Calculated properties

Within HSE06 hybrid DFT, a (110) film of Pd-Au-Bi compound Pd2AuBi (approximately 9 Å thick, with Ag on the outermost Au sites) is found to have a computed energy gap of 0.0 eV.

Sn2SiSe2S2 (Cm) was studied in HSE06 hybrid DFT (remark: doubtful: the cells may differ in a second way, such as a distortion that only some of them made, so their differences needn't come from the stated change), where its computed energy gap equals 1.8 eV.

Within r2SCAN meta-GGA, ordered InP0.2As0.6Sb0.2 (No. 44) (remark: doubtful: the gap is so narrow that the bands may be crossed or inverted) is found to have a computed energy gap of 0.0 eV.

Within vdW-DF3-opt2, a sheet of HfS2Cl2 (No. 12) (thickness 1 layer) is found to have a computed energy gap of 1.8 eV.

BiSb5Se6Te3 (No. 8) was studied in HSE06+D3(BJ), where its computed energy gap equals 0.8 eV.

TaNiRh (C2) was studied in HSE06 hybrid DFT (remark: doubtful), where its computed energy gap equals 0.0 eV.

half-Heusler TiNiGe was studied in GW (G₀W₀@r2SCAN), where its computed energy gap equals 1.1 eV.

Within HSE06 hybrid DFT, the Ti-Nb compound Ti5Nb4 (No. 69) is found to have a computed energy gap of 0.0 eV.

the Zr-Ru compound Zr4Ru (No. 2) was studied in DFT-LDA, where its computed energy gap equals 0.0 eV.

A (101) film of calcium cobalt antimonide CaCoSb2 (thickness t ≈ 8 Å (ordered-cell indices), P substitution at the outermost Sb sites) was studied in r2SCAN meta-GGA, where its computed energy gap equals 0.0 eV.

Within r2SCAN meta-GGA, a (110) film of Hf-Cu-In compound HfCu2In (approximately 9 Å thick, with Co on the outermost Cu sites) is found to have a computed energy gap of 0.0 eV.

Within vdW-DF3-opt2, the (100) facet of Ti-In compound Ti3In (No. 139) (6.0 Å thick) is found to have a computed energy gap of 0.0 eV.